Computed values

amorphous ZnSnO3, reaction Zn-O + NH3 → Zn-NH2 + H-O of one molecule with one Zn-O bond, at one 2.1 Å bond picked as typical, with the attacked Zn bonded to 6 O, and the leaving O to 3 Zn and 1 Sn at angles of 89°, 107° and 148° to the bond, with the molecule beside it, before it reacts by r2SCAN+rVV10 (remark: a learned potential made the glass; other bonds change too) => atoms-in-molecules (AIM) charge on the Zn undergoing attack 1.33 e, Bader charge of the leaving oxygen -1.26 e, Bader charge on the N atom of the molecule -1.34 e, Bader charge of the transferred hydrogen 0.45 e
OH-terminated monoclinic HfO₂(001) (7.6 bridging OH nm⁻²), band of the O-H stretch of OH bonded to three Hf (one mode per cell) at the reacting site before the step O-H* + O-HfCl3* → (O)2HfCl2* + HCl (earlier: HfCl4 binds at O-H and loses Cl as HCl; one surface proton had also moved), simulation cell of 1.1 nm² by DFT (PBEsol) (remark: such values missed their lab check in r2SCAN+rVV10) => band position (harmonic approximation) 3496 cm⁻¹